Calculated properties

* TlSbF6 (R-3): r²SCAN+rVV10 density-of-states mass of the electrons 2.14 mₑ, electron mass in the lightest direction 0.96 mₑ, electron mass in the heaviest direction 1.27 mₑ, electrons' distance to the next band at their edge 2.90 eV, density-of-states mass of the holes 14.29 mₑ, hole mass in the lightest direction 3.91 mₑ
* hexagonal ReB2 (P63/mmc): r2SCAN density 12.67 g/cm³, cohesive energy 7.10 eV/atom, states at Fermi level 0.20 per eV per atom; vs lab value: density = 12.7 g/cm³